According to GGA-PBEsol, SrAuP (space group Cmcm) has a V/N of 22.4 Å³/atom.